First-principles data

| Crystal | Space group | Theory | Colour CIELAB (L*) | Colour CIELAB (a*) | Colour CIELAB (b*) | Colour CIELAB (C*) |
|---|---|---|---|---|---|---|
| Sr2CaLaIr | P4/mmm | r²SCAN | 76 | 8 | -2 | 8 |
| YPdSn | P-62m | r²SCAN | 74 | 4 | 2 | 4 |
| Mg2Pd5Ag | Pbam, No. 55 | r²SCAN | 79 | 2 | -2 | 3 |
| Sc5As4S | Immm | r²SCAN | 69 | -2 | 0.00 | 2 |
| Ba5In5Sn | P-6m2, No. 187 | r²SCAN | 77 | 3 | 2 | 3 |
| LaAl2 | P63/mmc, No. 194 | r²SCAN | 84 | -1 | 0.00 | 1 |
| Y2NiAs | Amm2, No. 38 | r²SCAN | 74 | -2 | 4 | 4 |
| Y2In2AlSn3 | Pmmm, No. 47 | r²SCAN | 87 | -1 | 2 | 2 |
| CaMg2Rh | Pnma, No. 62 | r²SCAN | 81 | -1 | 3 | 3 |
| CaMg2In | Pmmn, No. 59 | r²SCAN | 85 | 0.00 | 1 | 1 |
| ordered Zn4As2.5P0.5 | F-43m, No. 216 | r²SCAN | 63 | -4 | -9 | 9 |
| MgRuCuZn | Pmmm, No. 47 | r²SCAN | 77 | -1 | 1 | 2 |
| Ta7Mo | C2/m, No. 12 | r²SCAN | 73 | 2 | -2 | 3 |
| NbRhIrPt | Pmmm, No. 47 | r²SCAN | 84 | 0.00 | -1 | 1 |
| YPtAl4Ge2 | R-3m, No. 166 | r²SCAN | 77 | -1 | 1 | 1 |
| Pt3Cu2 | R-3m | r²SCAN | 85 | 1 | 4 | 4 |